| formula | system | theory | remark | result |
|---|---|---|---|---|
| Cu_3 on the α-cristobalite SiO2(101) surface, surface F concentration 4.9 nm⁻² | lowest flat-lying form | r²SCAN+rVV10 | the flat form isn't level | minimum Cu–Cu distance within the cluster 2.25 angstrom; shortest interatomic distance to F in the surface 2.11 angstrom; overall charge state of the cluster from Bader charge analysis 0.08 e; cluster-projected net spin moment, Hirshfeld scheme 0.9 Bohr magnetons; energy to detach the cluster from the support with its shape held frozen (positive if bound) 0.67 eV |
| a 4-atom Cu cluster on TiN(111), with a full layer of NH in the places of the next N | lowest heaped or upright form | r²SCAN+rVV10 | an idealized termination | minimum Cu–Cu distance within the cluster 2.32 angstrom; shortest interatomic distance to N in the surface 2.00 angstrom; overall charge state of the cluster from Bader charge analysis 1.12 e; cluster-projected net spin moment, Hirshfeld scheme 0.0 Bohr magnetons; energy to detach the cluster from the support with its shape held frozen (positive if bound) 3.67 eV |